We ran DFT-r2SCAN on Ho5Tl3 in P63/mcm (remark: has imaginary modes; without LO-TO splitting) and found that its highest-frequency Γ mode without LO–TO splitting is 137 cm^-1.
When HfSrGe2O7 in C2, monoclinic is calculated with DFT-r2SCAN (remark: signs depend on the cell's orientation), the purely electronic Pockels coefficient r43 is -0.28 pm/V, the purely electronic Pockels coefficient r32 is -0.29 pm/V, the purely electronic Pockels coefficient r41 is 0.24 pm/V, the purely electronic Pockels coefficient r52 is 0.24 pm/V, the purely electronic Pockels coefficient r61 is 0.23 pm/V and the purely electronic Pockels coefficient r22 is 0.09 pm/V.
We ran HSE06 + SOC on K3AuGe4 in Pmmn and found that its relaxation-time-normalized electrical conductivity of the undoped crystal parallel to the a axis at 600 K is 0.00014 ×10¹⁸ per Ω m s, its relaxation-time-normalized electrical conductivity of the undoped crystal parallel to the a axis at 900 K is 0.0084 ×10¹⁸ per Ω m s, its ratio of b-axis electrical conductivity to relaxation time at 600 K without doping is 5.2e-05 ×10¹⁸ per Ω m s, its ratio of b-axis electrical conductivity to relaxation time at 900 K without doping is 0.0034 ×10¹⁸ per Ω m s, its undoped conductivity σ along lattice vector c divided by scattering time τ at 600 K is 0.00047 ×10¹⁸ per Ω m s and its undoped conductivity σ along lattice vector c divided by scattering time τ at 900 K is 0.034 ×10¹⁸ per Ω m s.
We ran r2SCAN + SOC on electrons in TbSF in P4/nmm and found that its peak thermoelectric power factor per relaxation time at room temperature is 3.1 ×10¹⁰ W/(m K² s), its peak thermoelectric power factor per relaxation time at 600 K is 8.7 ×10¹⁰ W/(m K² s) and its peak thermoelectric power factor per relaxation time at 900 K is 16 ×10¹⁰ W/(m K² s).
When p-type carriers in HfZr2Ni4Sb4 (hafnium zirconium nickel antimonide) in I-42m, tetragonal is calculated with r2SCAN + SOC (remark: The undoped crystal's own electrons and holes change the coefficient by 10 μV/K or more up to 10¹⁸ per cm³ at 600 K and up to 10¹⁹ at 900 K, and the second set's often at heavier doping and lower temperature too. Those values, of which some even have their sign reversed, hang on the gap, and on giving electrons and holes the same relaxation time. HSE06 gives these bands a gap of 0.82 eV), the peak thermoelectric power factor per relaxation time at room temperature is 23 ×10¹⁰ W/(m K² s), the peak thermoelectric power factor per relaxation time at 600 K is 49 ×10¹⁰ W/(m K² s) and the peak thermoelectric power factor per relaxation time at 900 K is 58 ×10¹⁰ W/(m K² s).
When double perovskite ReBa2NaO6 is calculated with DFT-r2SCAN (remark: has imaginary modes; without LO-TO splitting), the highest-frequency Γ mode without LO–TO splitting is 837 cm^-1.
When LaBiCu2O2Se2 in P4mm is calculated with DFT-r2SCAN, the band center of the strongest IR absorption is 266 cm^-1, the integrated intensity of the strongest infrared absorption band is 3356 km/mol, the summed IR intensity ΣI_IR is 6661 km/mol and the highest polar longitudinal optical phonon frequency is 510 cm^-1.
We ran DFT-r2SCAN on intermetallic Pr3Cu4Sn4 in Immm, orthorhombic and found that its energy of the highest-frequency phonon mode is 25 meV.